First-principles data

Calculations on Mg on Ga's site next to interstitial Ga in beta-Ga2O3 (C2/m) with r²SCAN yield a binding energy (positive if they attract) (Mg_Ga(-1) + Ga_i(+3) → Mg_Ga–Ga_i(+2)) of 1.64 eV and a binding energy (positive if they attract) (Mg_Ga(-1) + Ga_i(+1) → Mg_Ga–Ga_i(0)) of 0.43 eV.

With PBE0, we obtain for W on Hf's site next to interstitial O in monoclinic HfO2 (P21/c) (remark: W_Hf–O_i(+2) is lower with its parts further apart) a binding energy (positive if they attract) (W_Hf(+2) + O_i(0) → W_Hf–O_i(+2)) of -0.24 eV.

With r²SCAN, we obtain for a hydrogen–indium defect pair (H_i–In_Si) in diamond cubic silicon (#227) a binding energy (positive if they attract) (In_Si(-1) + H_i(+1) → In_Si–H_i(0)) of 0.96 eV.

With r²SCAN, we obtain for a nitrogen–chlorine defect pair (NO–ClO) in α-alumina (#167) a binding energy (positive if they attract) (Cl_O(+1) + N_O(+1) → Cl_O–N_O(+2)) of -0.07 eV, a binding energy (positive if they attract) (Cl_O(+1) + N_O(0) → Cl_O–N_O(+1)) of 0.29 eV and a binding energy (positive if they attract) (Cl_O(+1) + N_O(-1) → Cl_O–N_O(0)) of 0.61 eV.

Calculations on Sr on Zr's site next to Y on Zr's site in monoclinic ZrO2 (P21/c) with HSE06 (remark: the host may rearrange around Sr_Zr–Y_Zr(0); the host may rearrange around Sr_Zr(0)) yield a binding energy (positive if they attract) (Sr_Zr(0) + Y_Zr(0) → Sr_Zr–Y_Zr(0)) of 0.85 eV.

With HSE06, we obtain for a hafnium–hafnium defect pair (HfSi–HfSi) in α-quartz silica (#154) a binding energy (positive if they attract) (Fermi level at the valence band's top) of 0.31 eV, a binding energy (positive if they attract) (Fermi level at mid-gap) of -0.27 eV, a binding energy (positive if they attract) (Fermi level at the conduction band's bottom) of 0.40 eV and a binding energy (positive if they attract) (between neutral defects) of -0.27 eV.

Calculations on Li on Ga's site next to Li on Ga's site in wurtzite GaN (P63mc) with r²SCAN (remark: the host may rearrange around Li_Ga–Li_Ga(-1)) yield a binding energy (positive if they attract) (Li_Ga(-1) + Li_Ga(0) → Li_Ga–Li_Ga(-1)) of 0.43 eV.